Relaxed structures from a DFT study of these cases:
- an O vacancy with 2 N in place of 2 O beside it near the interface of amorphous SiO2 on β-Ga2O3(-201)
- an O vacancy near the interface of amorphous SiO2 on β-Ga2O3(-201)

They can include metastable forms and reference structures, such as a clean host or a free molecule. Learned potentials proposed many of the starting structures, and made any amorphous part.

A periodic cell (Ga60N2O153Si33, charge +1, net moment 1 μB), relaxed in r2SCAN:
248
Lattice="10.5862 0 0 0.3246 10.5813 0 0 0 27.0751" pbc="T T T"
Ga 4.101 6.832 0.32
Ga 8.001 0.592 0.383
Ga 10.27 2.89 0.652
Ga 1.766 4.761 0.698
O 9.787 1.109 0.852
O 3.519 5.163 0.869
O 5.827 7.169 0.915
O 8.057 9.392 0.902
O 1.431 3.029 1.138
O 8.977 6.541 1.075
O 2.071 0.325 1.233
Ga 6.383 8.836 1.315
O 10.772 8.88 1.276
O 6.952 1.639 1.428
O 3.039 7.995 1.4
O 4.123 2.381 1.489
O 6.305 4.479 1.478
O 5.142 10.107 1.53
O 9.084 3.859 1.601
O 0.844 5.969 1.71
Ga 4.567 4.088 2.229
Ga 0.16 0.076 2.285
Ga 5.323 1.21 2.344
Ga 7.451 3.236 2.318
Ga 6.593 6.107 2.346
Ga 9.044 8.448 2.271
Ga 2.481 2.093 2.416
Ga 1.484 7.543 2.443
Ga 3.529 9.605 2.42
Ga 9.706 5.457 2.555
O 7.209 7.994 2.984
O 0.796 1.519 3.33
O 1.713 9.31 3.341
O 9.532 10.046 3.268
O 2.994 3.67 3.428
O 5.093 5.675 3.416
O 10.058 7.284 3.428
O 3.491 0.738 3.462
O 5.79 2.873 3.469
O 7.967 5.316 3.472
O 6.365 0.102 3.651
O 8.534 2.282 3.68
O 4.536 8.54 3.693
O 0.138 4.385 3.773
O 2.323 6.538 3.816
Ga 8.041 0.599 4.164
Ga 10.236 2.679 4.209
Ga 1.858 4.815 4.25
Ga 4.051 6.872 4.276
Ga 6.2 9.04 4.251
Ga 1.549 9.417 5.228
Ga 3.404 0.936 5.298
Ga 5.596 3.077 5.27
Ga 7.787 5.21 5.307
Ga 9.956 7.315 5.287
O 5.083 1.406 5.879
O 7.276 3.551 5.9
O 9.464 5.661 5.928
O 1.038 7.774 5.886
O 3.218 9.84 5.865
O 0.055 0.038 6.005
O 7.892 0.7 6.048
O 8.741 8.495 6.007
O 2.249 2.142 6.072
O 10.089 2.817 6.088
O 4.449 4.251 6.111
O 1.704 4.926 6.125
O 6.595 6.394 6.061
O 3.865 7.028 6.131
O 6.023 9.146 6.083
Ga 9.404 10.044 7.025
Ga 6.103 0.342 7.081
Ga 0.691 1.556 7.078
Ga 8.312 2.451 7.085
Ga 2.894 3.661 7.113
Ga 10.512 4.548 7.114
Ga 5.059 5.783 7.118
Ga 2.1 6.668 7.106
Ga 7.216 7.91 7.09
Ga 4.237 8.794 7.116
O 9.5 1.217 8.1
O 6.773 1.844 8.149
O 1.12 3.314 8.143
O 0.555 6.079 8.148
O 5.464 7.545 8.124
O 2.696 8.2 8.139
O 7.624 9.655 8.062
O 4.878 10.333 8.124
O 8.944 3.971 8.181
O 3.314 5.434 8.18
O 1.696 0.486 8.312
O 10.402 8.966 8.264
O 3.908 2.602 8.365
O 6.072 4.731 8.393
O 8.221 6.839 8.371
Ga 9.948 7.28 8.797
Ga 3.378 0.927 8.932
Ga 5.6 3.026 8.92
Ga 7.762 5.147 8.931
Ga 1.509 9.397 8.856
Ga 7.437 9.851 9.882
Ga 9.313 1.407 9.96
Ga 0.996 3.421 9.999
Ga 3.194 5.553 10.029
Ga 5.28 7.711 9.955
O 9.131 10.289 10.446
O 6.96 8.162 10.545
O 0.413 1.793 10.582
O 2.659 3.9 10.619
O 3.129 1.132 10.749
O 4.875 6.051 10.673
O 9.835 7.335 10.667
O 4.165 8.914 10.702
O 1.311 9.43 10.696
O 5.984 0.342 10.807
O 5.532 3.193 10.779
O 10.399 4.608 10.83
O 2.066 6.777 10.833
O 8.181 2.543 10.91
O 7.567 5.312 10.863
Ga 8.114 7.094 11.539
Ga 10.233 9.236 11.62
Ga 5.804 4.784 11.748
Ga 0.496 6.177 11.702
Ga 8.868 4.032 11.836
Ga 2.675 8.39 11.762
Ga 1.471 0.732 11.883
Ga 6.484 1.866 11.925
Ga 4.602 10.511 11.902
Ga 3.565 2.803 11.962
O 8.67 8.651 12.546
O 10.425 0.177 12.68
O 4.756 1.606 12.733
O 2.907 10.016 12.696
O 4.25 4.435 12.814
O 9.149 5.77 12.838
O 0.604 7.859 12.835
O 1.962 2.317 12.912
O 1.431 5.152 13.019
Ga 7.434 9.871 13.024
O 6.89 3.838 13.142
O 3.636 7.272 13.098
N 5.673 9.371 13.13
N 7.469 1.004 13.305
O 9.72 3.057 13.266
O 6.906 6.798 13.307
Ga 9.23 1.295 13.427
Ga 3.103 5.622 13.57
Ga 0.851 3.524 13.706
Ga 5.265 7.72 13.83
Si 8.285 6.313 14.141
Si 10.812 7.906 14.433
Si 6.858 3.887 14.806
O 9.274 7.418 14.827
O 0.634 9.371 14.955
O 1.2 6.843 15.129
O 7.806 5.178 15.176
O 0.669 4.11 15.433
O 9.287 0.636 15.504
O 5.375 4.094 15.452
O 4.99 7.184 15.508
O 7.498 2.607 15.557
O 3.016 5.291 15.594
Si 1.336 5.464 15.944
Si 0.441 10.495 16.088
O 1.177 1.129 16.275
Si 8.044 1.345 16.376
O 3.12 2.927 16.378
Si 4.069 4.224 16.377
Si 4.926 8.057 16.834
O 3.978 9.395 16.783
O 6.883 0.346 16.882
O 6.466 8.49 17.157
Si 2.104 2.047 17.281
O 0.88 5.794 17.427
O 0.365 9.646 17.442
O 8.887 1.763 17.677
O 4.385 4.681 17.897
Si 6.791 9.817 18.023
O 3.126 1.129 18.107
O 4.267 7.238 18.073
O 8.069 4.154 18.208
Si 3.834 10.165 18.226
O 1.262 2.917 18.359
Si 4.836 5.946 18.849
O 6.442 6.119 18.828
Si 10.738 6.258 18.799
O 9.119 6.437 18.765
O 5.374 10.137 18.804
Si 8.425 2.73 18.876
Si 0.963 9.248 18.906
O 2.551 9.54 19.023
O 8.02 9.56 19.041
Si 7.873 5.467 19.139
O 0.772 7.677 19.208
O 7.064 2.16 19.555
Si 0.597 3.442 19.761
O 0.52 5.061 19.809
O 9.687 2.826 19.87
O 10.566 10.102 19.879
Si 9.016 9.804 20.309
O 4.266 5.894 20.354
O 7.864 4.97 20.673
O 8.106 0.454 21.149
Si 6.926 1.538 21.062
O 1.387 3.028 21.079
O 5.475 0.857 21.267
O 9.105 8.541 21.318
O 3.297 10.268 21.72
Si 7.267 4.341 22.05
Si 4.362 5.586 21.967
O 7.289 2.724 22.089
Si 4.125 0.799 22.163
O 3.538 2.287 22.177
O 5.704 4.716 22.186
Si 2.327 3.319 22.36
O 3.003 4.786 22.358
O 0.88 8.769 22.555
Si 9.819 8.634 22.783
Si 2.155 9.765 22.83
O 4.492 6.877 22.937
O 8.243 4.894 23.2
O 1.18 0.573 23.307
O 9.268 9.984 23.509
O 9.308 7.321 23.582
O 4.555 0.494 23.689
O 1.463 3.082 23.734
O 3.062 9.183 24.03
Si 8.251 6.205 24.149
O 6.715 6.63 24.258
Si 0.908 1.708 24.402
Si 5.205 7.173 24.4
O 9.913 1.594 24.741
O 5.519 8.752 24.682
Si 4.4 9.887 24.656
Si 8.989 0.232 24.896
O 8.698 5.794 25.63
O 4.265 6.658 25.594
O 7.67 0.708 25.666
O 1.649 1.415 25.829
O 9.934 9.696 25.918
O 4.077 10.48 26.13
O 0.23 7.218 26.315
O 1.812 9.357 26.341
Si 2.253 0.16 26.675
O 10.709 4.627 26.722
Si 0.375 8.769 26.699
Si 9.782 6.033 26.778

A periodic cell (Ga60N2O153Si33, charge +1, net moment 1 μB), relaxed in r2SCAN:
248
Lattice="10.5862 0 0 0.3246 10.5813 0 0 0 27.0751" pbc="T T T"
Ga 4.114 6.832 0.315
Ga 8.006 0.599 0.377
Ga 10.277 2.899 0.644
Ga 1.774 4.769 0.699
O 9.792 1.117 0.847
O 3.525 5.169 0.876
O 5.837 7.177 0.914
O 8.065 9.4 0.903
O 1.433 3.042 1.147
O 8.99 6.552 1.067
O 2.08 0.341 1.232
Ga 6.391 8.844 1.315
O 10.779 8.896 1.27
O 6.958 1.645 1.424
O 3.049 8.004 1.388
O 4.13 2.389 1.488
O 6.311 4.486 1.476
O 5.15 10.117 1.521
O 9.09 3.865 1.595
O 0.852 5.98 1.709
Ga 4.573 4.095 2.231
Ga 0.165 0.086 2.281
Ga 5.33 1.218 2.34
Ga 7.457 3.243 2.312
Ga 6.598 6.115 2.344
Ga 9.051 8.46 2.272
Ga 2.489 2.101 2.415
Ga 1.495 7.555 2.434
Ga 3.539 9.613 2.411
Ga 9.71 5.468 2.546
O 7.215 8.004 2.985
O 0.804 1.524 3.331
O 1.723 9.319 3.334
O 9.538 10.057 3.269
O 2.999 3.677 3.427
O 5.099 5.685 3.412
O 10.06 7.295 3.429
O 3.504 0.746 3.461
O 5.797 2.878 3.468
O 7.974 5.325 3.466
O 6.369 0.11 3.654
O 8.536 2.288 3.677
O 4.544 8.55 3.69
O 0.14 4.396 3.763
O 2.329 6.552 3.812
Ga 8.045 0.607 4.169
Ga 10.239 2.689 4.193
Ga 1.86 4.828 4.235
Ga 4.059 6.881 4.272
Ga 6.208 9.048 4.259
Ga 1.555 9.427 5.22
Ga 3.428 0.939 5.295
Ga 5.605 3.087 5.269
Ga 7.794 5.223 5.301
Ga 9.957 7.324 5.289
O 5.099 1.419 5.898
O 7.288 3.561 5.896
O 9.473 5.664 5.928
O 1.04 7.787 5.887
O 3.223 9.85 5.865
O 0.05 0.041 5.991
O 6.605 6.411 6.049
O 8.743 8.509 6.01
O 7.89 0.714 6.058
O 2.279 2.145 6.087
O 10.102 2.82 6.075
O 4.454 4.274 6.079
O 1.698 4.931 6.109
O 3.871 7.042 6.124
O 6.03 9.163 6.091
Ga 0.692 1.566 7.045
Ga 9.405 10.045 7.028
Ga 6.113 0.36 7.117
Ga 8.31 2.456 7.077
Ga 2.91 3.69 7.097
Ga 10.53 4.55 7.108
Ga 5.075 5.788 7.106
Ga 2.105 6.68 7.093
Ga 7.22 7.925 7.102
Ga 4.25 8.8 7.114
O 9.502 1.213 8.082
O 1.129 3.321 8.149
O 3.303 5.433 8.135
O 5.472 7.552 8.115
O 2.712 8.206 8.145
O 7.62 9.674 8.094
O 4.863 10.358 8.127
O 6.793 1.863 8.202
O 8.978 3.941 8.184
O 0.568 6.082 8.156
O 1.672 0.492 8.282
O 8.252 6.832 8.336
O 10.412 8.97 8.273
O 3.941 2.658 8.367
O 6.104 4.721 8.358
Ga 3.346 0.993 8.838
Ga 9.959 7.283 8.816
Ga 7.796 5.141 8.893
Ga 1.522 9.399 8.853
Ga 5.623 3.054 8.999
Ga 9.341 1.361 9.918
Ga 7.439 9.827 9.946
Ga 0.977 3.432 10.01
Ga 3.176 5.537 9.98
Ga 5.325 7.64 9.96
O 9.147 10.262 10.443
O 4.863 5.963 10.531
O 7.017 8.112 10.475
O 0.414 1.788 10.569
O 2.647 3.901 10.623
O 3.083 1.171 10.665
O 9.864 7.333 10.69
O 1.356 9.438 10.7
O 5.955 0.327 10.847
O 7.69 5.208 10.784
O 2.112 6.784 10.834
O 4.267 8.875 10.768
O 5.614 3.2 10.87
O 10.402 4.609 10.903
O 8.327 2.33 11.212
Ga 4.221 0.015 11.645
Ga 8.053 7.025 11.57
Ga 10.254 9.19 11.597
Ga 0.54 6.192 11.688
Ga 5.794 4.87 11.828
Ga 2.725 8.381 11.789
Ga 1.461 0.729 11.889
Ga 8.825 4.107 11.914
Ga 3.531 2.865 12.023
Ga 6.411 1.789 12.09
O 8.708 8.606 12.539
O 10.39 0.183 12.644
O 4.663 1.546 12.739
O 6.434 6.444 12.659
O 3.005 10.048 12.657
O 0.752 7.884 12.838
Ga 9.089 1.419 12.928
O 1.923 2.328 12.909
O 4.211 4.455 12.866
O 9.016 5.951 12.94
O 1.435 5.174 13.027
O 3.73 7.343 13.137
O 6.953 3.727 13.194
O 9.697 3.123 13.309
N 7.417 0.848 13.456
Ga 3.089 5.701 13.628
Ga 0.836 3.549 13.738
Ga 7.834 9.675 13.739
Ga 5.442 7.387 13.883
Si 8.409 6.592 14.361
N 7.219 8.023 14.415
Si 0.545 7.928 14.468
Si 6.973 3.906 14.847
O 0.879 9.42 14.941
O 9.692 7.36 15.013
O 1.589 6.866 15.089
O 7.739 5.345 15.157
O 0.692 4.196 15.447
O 5.477 4.012 15.505
O 9.24 0.376 15.636
O 7.693 2.66 15.598
O 3.097 5.164 15.637
O 4.849 7.096 15.556
Si 1.458 5.491 15.971
Si 0.484 10.456 16.119
O 1.133 1.165 16.31
Si 8.1 1.308 16.387
O 3.213 2.818 16.419
Si 4.155 4.124 16.413
Si 4.871 8.019 16.848
O 3.919 9.354 16.834
O 6.844 0.394 16.879
O 6.418 8.506 17.101
Si 2.116 2.021 17.307
O 0.918 5.923 17.399
O 0.525 9.537 17.434
O 8.92 1.717 17.713
O 4.44 4.622 17.929
Si 6.773 9.823 17.988
O 4.273 7.203 18.12
O 3.05 1.065 18.187
O 8.145 4.154 18.201
O 1.303 2.962 18.347
Si 3.818 10.118 18.285
O 6.477 6.105 18.8
Si 10.758 6.277 18.8
O 9.139 6.451 18.751
O 5.377 10.121 18.809
Si 8.468 2.725 18.876
Si 4.875 5.906 18.862
Si 1.006 9.213 18.95
O 8.019 9.542 18.988
Si 7.908 5.463 19.13
O 2.594 9.465 19.141
O 0.777 7.663 19.312
O 7.082 2.207 19.551
Si 0.629 3.445 19.758
O 0.535 5.059 19.778
O 10.56 10.111 19.832
O 9.727 2.815 19.881
Si 9.011 9.801 20.261
O 4.323 5.854 20.372
O 7.874 4.974 20.667
Si 6.936 1.561 21.044
O 8.088 0.446 21.101
O 1.44 3.047 21.07
O 5.468 0.915 21.245
O 9.112 8.556 21.294
O 3.305 10.31 21.729
Si 4.396 5.578 21.989
O 7.333 2.724 22.088
Si 7.298 4.342 22.053
Si 4.146 0.822 22.176
O 5.734 4.704 22.227
O 3.55 2.302 22.265
Si 2.338 3.341 22.381
O 3.024 4.803 22.384
O 0.888 8.806 22.537
Si 9.826 8.661 22.758
Si 2.167 9.792 22.831
O 4.523 6.883 22.943
O 8.279 4.91 23.192
O 1.193 0.593 23.331
O 9.268 10.007 23.489
O 9.328 7.346 23.564
O 4.624 0.459 23.674
O 1.435 3.113 23.733
O 3.079 9.194 24.021
Si 8.28 6.226 24.135
O 6.744 6.65 24.253
Si 0.9 1.736 24.41
Si 5.227 7.167 24.412
O 9.905 1.606 24.743
O 5.515 8.74 24.744
Si 4.415 9.891 24.659
Si 8.987 0.239 24.886
O 8.727 5.816 25.617
O 4.287 6.619 25.594
O 7.667 0.709 25.662
O 1.637 1.456 25.843
O 9.932 9.696 25.902
O 4.075 10.525 26.112
O 0.257 7.231 26.318
O 1.813 9.391 26.332
Si 2.255 0.194 26.67
O 10.722 4.637 26.72
Si 0.384 8.787 26.691
Si 9.802 6.049 26.772

A periodic cell (Ga60N2O153Si33, charge +1, net moment 1 μB), relaxed in r2SCAN:
248
Lattice="10.5862 0 0 0.3246 10.5813 0 0 0 27.0751" pbc="T T T"
Ga 4.097 6.822 0.309
Ga 7.994 0.583 0.379
Ga 10.264 2.881 0.635
Ga 1.762 4.753 0.687
O 9.781 1.1 0.845
O 3.514 5.153 0.858
O 5.823 7.159 0.903
O 8.053 9.382 0.895
O 1.421 3.025 1.137
O 8.975 6.536 1.062
O 2.06 0.328 1.228
Ga 6.378 8.825 1.305
O 10.768 8.877 1.266
O 6.945 1.629 1.421
O 3.031 7.989 1.381
O 4.117 2.37 1.478
O 6.298 4.467 1.464
O 5.138 10.097 1.516
O 9.076 3.849 1.581
O 0.838 5.962 1.696
Ga 4.561 4.077 2.218
Ga 0.154 0.067 2.279
Ga 5.317 1.199 2.333
Ga 7.445 3.227 2.306
Ga 6.587 6.095 2.334
Ga 9.039 8.438 2.263
Ga 2.475 2.083 2.405
Ga 1.477 7.536 2.428
Ga 3.525 9.594 2.405
Ga 9.699 5.445 2.538
O 7.205 7.98 2.974
O 0.795 1.504 3.326
O 1.712 9.298 3.332
O 9.525 10.036 3.261
O 3.492 0.725 3.449
O 2.989 3.658 3.416
O 5.084 5.665 3.397
O 10.051 7.272 3.417
O 5.786 2.861 3.458
O 7.961 5.296 3.456
O 6.36 0.09 3.643
O 8.528 2.269 3.667
O 4.532 8.529 3.679
O 10.717 4.37 3.751
O 2.315 6.528 3.8
Ga 8.035 0.588 4.158
Ga 10.231 2.665 4.192
Ga 1.85 4.805 4.227
Ga 6.197 9.026 4.243
Ga 4.044 6.86 4.26
Ga 1.547 9.399 5.219
Ga 3.411 0.916 5.282
Ga 5.597 3.061 5.26
Ga 7.789 5.186 5.293
Ga 9.95 7.296 5.277
O 5.085 1.392 5.876
O 7.279 3.527 5.895
O 9.47 5.634 5.908
O 1.032 7.756 5.877
O 3.217 9.824 5.858
O 0.043 0.015 5.987
O 7.885 0.689 6.046
O 6.595 6.378 6.03
O 8.739 8.482 5.995
O 2.26 2.115 6.075
O 10.094 2.788 6.071
O 4.443 4.246 6.07
O 1.694 4.902 6.102
O 3.855 7.016 6.112
O 6.023 9.135 6.074
Ga 9.403 10.021 7.019
Ga 6.104 0.33 7.082
Ga 0.68 1.534 7.053
Ga 8.307 2.42 7.084
Ga 2.898 3.657 7.083
Ga 10.521 4.519 7.095
Ga 5.061 5.765 7.089
Ga 2.098 6.654 7.09
Ga 7.215 7.888 7.075
Ga 4.236 8.775 7.109
O 9.491 1.181 8.099
O 1.126 3.283 8.137
O 3.304 5.411 8.137
O 0.566 6.045 8.141
O 5.458 7.523 8.089
O 2.692 8.186 8.138
O 7.621 9.643 8.058
O 4.874 10.328 8.118
O 6.767 1.82 8.181
O 8.971 3.921 8.158
O 1.668 0.456 8.283
O 3.924 2.618 8.342
O 6.087 4.7 8.345
O 8.256 6.791 8.306
O 10.405 8.938 8.26
Ga 3.344 0.948 8.832
Ga 9.961 7.25 8.787
Ga 7.784 5.104 8.877
Ga 1.502 9.374 8.877
Ga 5.607 3.027 8.956
Ga 5.301 7.639 9.932
Ga 7.468 9.755 9.89
Ga 9.314 1.337 9.964
Ga 1.007 3.37 9.995
Ga 3.185 5.517 9.985
O 7.023 8.037 10.387
O 9.15 10.212 10.442
O 0.414 1.742 10.573
O 2.668 3.872 10.608
O 4.877 5.963 10.556
O 3.109 1.135 10.657
O 9.876 7.288 10.669
O 4.215 8.892 10.667
O 1.307 9.412 10.725
O 5.565 3.161 10.825
O 7.675 5.173 10.77
O 2.085 6.758 10.807
O 10.444 4.543 10.896
O 6.046 0.114 11.026
O 8.198 2.411 10.996
Ga 8.145 6.99 11.46
Ga 0.544 6.141 11.705
Ga 2.705 8.375 11.712
Ga 10.17 9.179 11.688
Ga 4.545 10.568 11.68
Ga 8.876 3.959 11.842
Ga 5.82 4.815 11.775
Ga 1.443 0.707 11.89
Ga 3.568 2.842 11.994
Ga 6.503 1.835 12.051
O 8.523 8.56 12.544
O 6.555 6.537 12.577
O 10.407 0.129 12.703
O 4.715 1.546 12.699
O 2.997 10.019 12.654
O 4.261 4.452 12.838
O 0.611 7.862 12.85
O 1.953 2.307 12.887
O 9.121 5.765 12.867
O 1.51 5.168 13.028
O 3.742 7.369 13.01
Ga 7.107 9.7 13.053
O 6.925 3.756 13.183
O 9.718 2.975 13.294
N 7.388 0.806 13.382
Ga 9.144 1.197 13.443
Ga 3.191 5.739 13.593
Ga 0.854 3.534 13.692
N 6.826 6.875 13.88
Ga 5.223 8.206 13.876
Si 8.484 6.274 14.292
Si 0.393 7.921 14.472
Si 6.95 3.834 14.844
O 9.494 7.358 14.95
O 0.779 9.391 14.991
O 1.436 6.869 15.091
O 8.001 5.048 15.224
O 0.72 4.165 15.414
O 4.585 7.538 15.437
O 5.482 4.114 15.507
O 9.327 0.576 15.557
O 7.529 2.521 15.57
O 3.106 5.25 15.618
Si 1.438 5.488 15.941
Si 0.513 10.505 16.128
O 1.225 1.155 16.334
Si 8.076 1.282 16.418
O 3.216 2.883 16.431
Si 4.148 4.196 16.408
O 6.892 0.324 16.944
Si 4.722 8.186 16.865
O 3.818 9.544 16.952
O 6.296 8.539 17.15
Si 2.131 2.09 17.343
O 0.896 5.88 17.386
O 0.425 9.653 17.476
O 8.907 1.761 17.707
O 4.428 4.683 17.925
O 4.172 7.242 18.07
Si 6.723 9.806 18.061
O 8.046 4.172 18.194
O 3.065 1.225 18.323
O 1.246 3.024 18.328
Si 3.776 10.259 18.414
O 9.114 6.455 18.711
Si 4.833 5.988 18.84
O 6.438 6.19 18.785
Si 10.736 6.298 18.769
Si 8.425 2.758 18.873
O 5.347 10.178 18.897
Si 0.941 9.278 18.973
Si 7.855 5.505 19.104
O 7.952 9.484 19.066
O 0.752 7.704 19.239
O 2.509 9.6 19.208
O 7.065 2.187 19.549
Si 0.594 3.5 19.754
O 0.516 5.115 19.791
O 9.686 2.882 19.871
O 10.486 10.124 19.886
Si 8.947 9.786 20.321
O 4.29 5.931 20.357
O 7.829 5.022 20.643
Si 6.906 1.581 21.057
O 1.401 3.08 21.063
O 8.024 0.436 21.151
O 5.433 0.961 21.267
O 9.082 8.536 21.339
O 3.295 10.332 21.742
Si 7.265 4.382 22.03
Si 4.364 5.616 21.968
O 7.316 2.764 22.069
Si 4.116 0.859 22.198
O 5.697 4.731 22.196
O 3.509 2.334 22.268
Si 2.3 3.375 22.374
O 2.991 4.837 22.359
O 0.88 8.809 22.546
Si 9.822 8.659 22.789
Si 2.15 9.809 22.836
O 4.505 6.909 22.936
O 8.252 4.944 23.166
O 1.164 0.611 23.319
O 9.27 10.017 23.499
O 9.328 7.353 23.609
O 4.589 0.504 23.699
O 1.405 3.134 23.731
O 3.062 9.218 24.027
Si 8.261 6.232 24.144
O 6.726 6.663 24.261
Si 0.884 1.749 24.408
Si 5.21 7.188 24.406
O 5.508 8.763 24.719
Si 4.402 9.91 24.664
O 9.894 1.615 24.761
Si 8.978 0.245 24.897
O 8.704 5.79 25.617
O 4.266 6.646 25.585
O 7.654 0.708 25.666
O 1.636 1.45 25.83
O 9.917 9.694 25.909
O 4.063 10.515 26.128
O 0.233 7.221 26.308
O 1.796 9.383 26.326
Si 2.237 0.185 26.667
O 10.71 4.623 26.708
Si 0.368 8.775 26.687
Si 9.787 6.032 26.767
